Compound, System, Functional, Remark, Result
interstitial H in amorphous InGaZnO4 of low density (5.24 g/cm³), "charge -1, with H bonded to In at 1.73 Å, and 2.83 Å from the nearest O", r2SCAN, a learned potential made the glass; this method's wavenumbers just missed their lab check, highest harmonic wavenumber of H 1736 cm-1; Bader charge of H -0.33 e
(2×2)-O_hcp/Ru(0001) at θ_O = 0.25, "Cl atom (bonded to In) of intact adsorbed InCl3, coverage 0.99 per nm²", PBEsol ΔSCF on r2SCAN+rVV10 geometries, "its lab check passed, but had no case like this; partly dissociated, with a bond stretched by over 18%; at best metastable, as a reacted form is lower", "core-level Cl 2p3/2 binding energy (from the Fermi level, calibrated to one measured line) 197.89 eV"